Simulation summary

Q: What does ωB97M-V//r2SCAN+rVV10 give for the etch step *Ga + *OH + HF(g) → *Ga-F + H2O(g) (HF turning OH into H2O, with its F going to Ga) on amorphous InGaZnO4 with 6.9 OH per nm² (1.16 nm² cell) (remark: not checked against measurements; one patch of a glass that a learned potential made; the surface is metastable, as it has a lower form)?
A: The ΔE_ads before reaction (negative if bound) is -0.79 eV, the E_rxn, isolated reactants to isolated products is -0.33 eV, the reaction energy from the separated reactants to the separated products, at the best site found is -0.38 eV, the ΔE from separated reactants to adsorbed products, prior to desorption is -1.04 eV and the desorption energy of the gaseous reaction product is 0.71 eV.

Q: What does RPBE give for Zn-doped Σ13 (31-40)[0001] symmetric tilt grain boundary in hcp Ru (solute coverage of one atom per 0.83 nm²) (remark: only its sign in r2SCAN was checked against measurements; the host has moments that may be an artifact)?
A: The Δ(2γ_int) per solute atom in the Rice-Wang model, solute at its most stable site on either fracture surface (negative = embrittling) is -1.20 eV.

Q: What does r2SCAN+rVV10 with PBEsol's Born charges and ε∞ give for rutile TiO2 with 1 Ba for Ti and 2 Ta for Ti in 8 formula units (lowest arrangement found, stress-free, space group Cm, the ideal rutile cell's axes a ≤ b, single domain at 0 K and fixed strain) (remark: this method missed its lab check; the rutile cell is probably only metastable; the rutile cell is partly reconstructed; undoped rutile TiO2 comes out much too soft)?
A: The directionally averaged static relative permittivity εr is 24.7, the εs along a is 22.2, the εb(0) is 22.2 and the static k value in the c direction is 29.7.

Task: estimate the r2SCAN on r2SCAN+rVV10 geometries result for a C atom (in C9H24HfN3; bonded to 2 H, N and C; one of 3 alike) of the adsorbed product of the step Hf(NEtMe)4 → Hf(NEtMe)3* + NEtMe* on pristine p(2×2)-reconstructed Si(100) with buckled dimers (coverage 0.85 × 10¹⁴ cm⁻²) (remark: the product may have lower forms).
Answer: initial-state Bader charge of C (no core hole) 0.25 e, q_Bader(C) with the core hole (hole charge included) -0.78 e, increase in the adsorbate's Bader electron population with the core hole (an overestimate of the charge transfer) 0.25 and peak-to-peak variation of the initial-state carbon 1s shift among like atoms 0.08 eV

Task: estimate the transition-state theory on optB88-vdW//r2SCAN+rVV10 result for the reaction Ru(tmm)(CO)3 → Ru(tmm)(CO)2* + CO (Ru(tmm)(CO)3 = tricarbonyl(trimethylenemethane)ruthenium) at a full inhibitor layer of aniline (bound by aniline + OH* → C6H6N* + H2O; 3.8 per nm²) on amorphous RuO2 film on Ru(0001) bearing 3.8 OH/nm² (model of the native oxide on Ru) (1.57 nm² periodic slab, gas held at 10 Pa) (remark: not checked against measurements; from a constrained structure, not a true saddle; its electronic state is in doubt; one patch of a glass that a learned potential made; the final products' energy is unknown; with estimated vibrations).
Answer: log10 of the net rate per site in s⁻¹ at 150 °C, ignoring competing reactions -42.1, log10 of the net rate per site in s⁻¹ at 250 °C, ignoring competing reactions -34.3 and log10 of the net rate per site in s⁻¹ at 350 °C, ignoring competing reactions -28.9

Q: What does LAK on r2SCAN geometries give for an In atom (bonded to 6 O; 4.00 Å from the defect) at interstitial H (charge -1; as a hydroxyl; nearest metals Ga at 2.5 Å, Ga at 2.6 Å, Ga at 2.9 Å, Ga at 3.0 Å and Zn at 3.2 Å) in amorphous In-Ga-Zn-O (In:Ga:Zn = 1:2:1) (remark: such values missed their lab check, which had only other elements; a learned potential made the glass; metals trap two of the electrons, and in HSE06 such forms are almost never as stable as charge +1)?
A: The ¹¹⁵In quadrupole coupling C_Q (eQV_zz/h) is 103 MHz.

Task: estimate the PBEsol ΔSCF on r2SCAN+rVV10 geometries result for an N atom (in C3H12HfN3; bonded to 2 C and Hf) of the adsorbed product of the step N-Hf(NH2)(NEtMe)2* + NH3 → N-Hf(NH2)2(NEtMe)* + HNEtMe (earlier: Hf(NEtMe)4 binds at N-H and loses NEtMe as HNEtMe, then NH3 replaces the grafted group's NEtMe with NH2, releasing HNEtMe) on (0001) surface of β-Si3N4 with NH2 and NH coverages of 6.0 and 6.0 nm⁻² (coverage 0.67 × 10¹⁴ cm⁻²) (remark: its lab check passed, but had no case like this; the product may have lower forms).
Answer: N 1s XPS binding energy referred to the vacuum level of the surface before adsorption and calibrated to a single measured peak 401.63 eV and N 1s binding energy shift relative to the substrate peak 1.07 eV

Task: estimate the r2SCAN+rVV10 result for the etch step (*O)3Si(OH) + HF(g) → (*O)2SiF(OH) + *OH (HF breaking the Si-O back bond) on SiO2 (amorphous, free surface OH: 1.4 nm⁻²) (Si center with Si-O distances of 1.62, 1.64, 1.64 and 1.66 Å before reaction, 1.64 Å bond cleaved, 1.45 nm² simulation cell) (remark: not checked against measurements; a lower adsorbed state, with the proton already passed, may exist; one patch of a glass that a learned potential made; one site of one small amorphous model; the surface is metastable, as it has a lower form).
Answer: ΔE_ads prior to reaction (< 0 when bound) -0.65 eV

Q: What does r2SCAN+rVV10 give for the reaction MoCl5 → MoCl4* + Cl* at a full inhibitor layer of 3-hexyne (bound by hexyne + H* → C6H11*; 2.7 per nm²), less one molecule per cell, on Mo native oxide, modeled as a-MoO3 with 4.1 OH/nm² (supercell area of 1.46 nm²) (remark: not checked against measurements; one patch of a glass that a learned potential made; the top may be a constrained point on the way into the layer)?
A: The ETS − E(separated reactants) is -0.58 eV, the Ea from the adsorbed state is 0.32 eV and the change in transition-state energy due to the inhibitor (inhibited − uninhibited, most favorable site on each) is 0.19 eV.

Task: estimate the r2SCAN+rVV10 result for the band of the Ge-H stretch of GeH bonded to three Ge (3 modes per cell) at the reacting site before the step O-H* + HfCl4 → O-HfCl3* + HCl on Ge(100)-(2×1), with one OH and one H on each dimer, and every OH on the same side of the row (1.3 nm² cell).
Answer: intensity-weighted mean harmonic frequency 2072 cm-1, ν_anh (Morse estimate) 1991 cm-1 and harmonic vibrational frequency upon H-to-D isotopic substitution 1475 cm-1

Q: What does transition-state theory on rev-vdW-DF2//r2SCAN+rVV10 give for trimethylaluminium adsorbed on a full inhibitor layer of acetic acid (bound by AcOH → C2H3O2* + ½ H2; 6.7 per nm²), less one molecule per cell, on clean Cu(111) surface (1.48 nm² periodic slab, gas held at 10 Pa) (remark: not checked against measurements; the inhibitors move aside, over an unknown barrier; with estimated vibrations)?
A: The log10(θ) at adsorption-desorption equilibrium for the intact molecule, 250 °C, reactions ignored is -5.3.

Q: What does r2SCAN-D4/SMD//B3LYP-D4 give for water-induced Ge–Ge bond scission in the Ge(GeH3)2(OH)-GeH3 cluster model of germanium in aqueous solution (adduct-free direct route in pure H₂O, 3 explicit waters in addition to the reactants) (remark: this method missed its lab check; the change with temperature is unreliable; rough, as its top isn't a saddle; ωB97M-V's barriers for Ge and SiGe are far above those from measured etch rates)?
A: The common logarithm of the transition-state theory (TST) rate per bond per second in pure water at 80 °C is -9.5 and the common logarithm of the transition-state theory (TST) rate per bond per second in pure water at 160 °C is -6.9.

Q: What does transition-state theory on r2SCAN-D4//PBE0-D3(BJ) give for the gas-phase reaction SiPh(OMe)3 + HF → SiPhF(OMe)2 + MeOH (remark: not checked against measurements; the barrier from the reactants' complex may be much higher)?
A: The decadic logarithm of the rate per molecule (s⁻¹) at T = 200 °C with 100 Pa of the co-reactant is -2.8, the decadic logarithm of the rate per molecule (s⁻¹) at T = 300 °C with 100 Pa of the co-reactant is -2.0 and the decadic logarithm of the rate per molecule (s⁻¹) at T = 400 °C with 100 Pa of the co-reactant is -1.4.

Q: What does RPBE//rev-vdW-DF2 give for SiH2Br2* dissociation to SiHBr2* + H* at the (111) surface of molybdenum (remark: it probably has a faster way to split; the saddle is mainly another motion than the bond's breaking; further bonds break past the saddle)?
A: The activation energy from the adsorbed reactant is 0.05 eV and the transition-state energy referenced to the vapor-phase reactant is 0.10 eV.

Task: estimate the r2SCAN with HSE06 band edges result for manganese in an interstitial position in wurtzite GaN in P63mc, No. 186 (best-case growth conditions for incorporation, μ_Mn = -0.39 eV with the elemental standard state as zero) (remark: a lower state may be missing; not checked against measurements).
Answer: formation energy at the VBM for charge state +2 1.02 eV, formation energy at the VBM for charge state +1 3.43 eV, formation energy at the VBM for charge state 0 6.50 eV and defect formation energy with EF halfway between the VBM and CBM 4.23 eV

Q: What does r2SCAN on r2SCAN+rVV10 geometries give for a freestanding (01-12)-oriented α-Ga2O3 (corundum structure, R-3c) film 8 cation layers thick (orientation given for a 5.0 × 5.0 × 13.4 Å bulk cell, each surface carrying 1 adsorbed H2O per 27 Å²) (remark: not checked against measurements; sensitive to the arrangement of H)?
A: The absolute electrostatic potential energy difference between the vacuum regions on either side of the slab is 0.00 eV.